DFT results

CdGeGa₂O₅ (P3m1) by hybrid DFT (HSE06) → calculated bandgap 1.50 eV
SnGe2SSe5 (Cm), +2.4% biaxial strain in the (001) plane by r²SCAN+D3(BJ) → calculated bandgap 0.43 eV